Simulation summary

| compound | symmetry | case | functional | Au Bader charge [e] | Au magnetic moment [μB] | defect relaxation volume [Å³] | closest Au-Al contact [angstrom] | closest Au-Ti contact [angstrom] |
|---|---|---|---|---|---|---|---|---|
| hexagonal AlTi<sub>2</sub>N | P6<sub>3</sub>/mmc, no. 194 | gold interstitial defect | r2SCAN meta-GGA | -3.15 | 0 | 17.0 | 2.30 | 2.82 |